Calculated properties

formula & symmetry & case & theory & remark & mean Bader charge per atom for 2 Hf atoms lying 1.7 Å from the defect center [e] & mean Bader charge per atom for 2 O atoms lying 2.4 Å from the defect center [e] & mean Bader charge per atom for 2 O atoms lying 2.8 Å from the defect center [e] & mean Bader charge per atom for 2 Hf atoms lying 2.9 Å from the defect center [e] & mean Bader charge per atom for 2 O atoms lying 3.0 Å from the defect center [e] & mean Bader charge per atom for 2 Hf atoms lying 3.3 Å from the defect center [e] \\
\hline
monoclinic HfO2 & P21/c & vacancy of O next to a vacancy of O, charge 0, on the O site with 4 Hf at 2.14 to 2.25 Å & DFT-r2SCAN & the vacancy's electrons may be shared out unevenly & 1.85 & -1.32 & -1.37 & 2.44 & -1.37 & 2.39 \\